Computed values

* 2D Ga<sub>2</sub>Se<sub>3</sub> monolayer of the α-In<sub>2</sub>Se<sub>3</sub> structure type, at +1% biaxial strain, in a form with sixfold metals and the middle anion moved along a lattice vector, on the polar form's lattice: DFT (PBEsol) (remark: not checked against measurements) relative energy with respect to the polar structure 66.97 meV per 5-atom cell
* SiH<sub>2</sub>I<sub>2</sub> adsorbate on the Si termination of HfSi(210) (axis convention b < c < a): rev-vdW-DF2 (remark: some starts fell apart, so it may be short-lived) shortest adsorbate-to-substrate Si–Hf bond distance 2.66 Å, shortest adsorbate-surface Si-Si bond length 2.77 Å, shortest adsorbate-to-substrate H–Hf bond distance 1.98 Å, shortest adsorbate-to-substrate I–Hf bond distance 3.02 Å, longest intra-adsorbate I-Si bond length 2.73 Å, longest intra-adsorbate Si-H bond length 1.65 Å